Simulation summary

Formula & Theory & Remark & Result & lab value \\
\hline
BaSnO3(110) [Pm-3m] on top of SiO2(100) [I-42d] & r2SCAN+rVV10 & - & ideal work of separation (W_sep) 2.27 J/m²; potential step due to the interface dipole -0.53 eV & - \\
Cu3TaTe4(100) [P-43m] on top of KH(100) [Fm-3m] & r2SCAN+rVV10 & - & ideal work of separation (W_sep) 0.52 J/m²; potential step due to the interface dipole 1.46 eV & - \\
Cu3TaSe4(110) [P-43m] on top of AgYTe2(100) [P-42_1m] & r2SCAN+rVV10 & - & ideal work of separation (W_sep) 0.41 J/m² & - \\
NbAs(001) [I4_1md] on top of W5Si3(100) [I4/mcm] & r2SCAN+rVV10 & the work of separation and contact potential missed their lab checks & ideal work of separation (W_sep) 2.49 J/m²; junction contact potential 0.06 eV & - \\
CoPS3 homobilayer & r2SCAN+rVV10 & this method failed a lab check: work of separation & work of adhesion (Wad) 0.278 J/m² & - \\
F-43m AlP(100) on P-4m2 Ga2AsP(001) [zincblende (100)], fit 4 & r2SCAN+rVV10 & - & ideal work of adhesion 3.00 J/m² & - \\
interface between Au(111) and α-cristobalite-type SiO2(111) & r2SCAN+rVV10 & this method failed a lab check: a work of adhesion's change between two substrates & separation work 0.28 J/m²; work of adhesion (limited to the metal's work of cohesion) 0.28 J/m² & Au on SiO2: work of adhesion 0.227 J/m² (1353 K, liquid metal, in high vacuum, sessile drop) \\
In2O3(100) [Ia-3] on top of Ca2Ta2O7(100) [Fd-3m] & r2SCAN+rVV10 & - & ideal work of separation (W_sep) 2.07 J/m²; potential step due to the interface dipole 0.33 eV & - \\
Fm-3m ZrO2(110) on Fd-3m C(110) & r2SCAN+rVV10 & - & ideal work of separation (W_sep) 1.34 J/m²; potential step due to the interface dipole -3.50 eV & - \\
SiO2(100) [I-42d] on top of CaPtO3(010) [Cmcm] & r2SCAN+rVV10 & - & ideal work of separation (W_sep) 1.71 J/m²; potential step due to the interface dipole -0.06 eV & - \\
PdS(110) [P4_2/m] on top of CuRhO2(10-14) [R-3m] & r2SCAN+rVV10 & - & ideal work of separation (W_sep) 0.55 J/m²; potential step due to the interface dipole -0.11 eV & - \\
CaBr2(110) [Pnnm] on top of SiC2N4(110) [Pn-3m] & r2SCAN+rVV10 & - & ideal work of separation (W_sep) 0.10 J/m²; shortest film–substrate distance 3.36 Å; potential step due to the interface dipole 0.10 eV & - \\